First-principles data

When triclinic MgGa$_{2}$S$_{3}$Se in P1 is calculated with MS-PBEl (remark: doubtful: the cell isn't fully relaxed), the ΔH$_{f}$ is -0.88 eV atom⁻¹.

When Al4PAs2Sb in P-42m is calculated with PBEsol+D3 (remark: doubtful: it includes the strain energy of another functional's geometry), the ΔH$_{f}$ is -0.34 eV atom⁻¹.

We ran r2SCAN meta-GGA on monoclinic In$_{3}$Ga$_{2}$P$_{2}$As$_{3}$ in C2 and found that its ΔH$_{f}$ is -0.41 eV atom⁻¹.

When orthorhombic HfB in Cmcm is calculated with r2SCAN meta-GGA, the ΔH$_{f}$ is -0.79 eV atom⁻¹. Measurements on HfB (phase not stated) find a formation enthalpy of -47 kcal/mol (298 K).